Simulation summary

Q: What does r2SCAN give for diffusion of the pair of substitutional Cl and a vacancy on Ru sites along the Σ9 (221)[1-10] symmetric tilt grain boundary in CsCl-type RuAl (remark: not checked against measurements)?
A: The defect formation energy at the boundary minus that of the same defect in bulk RuAl is -2.97 eV.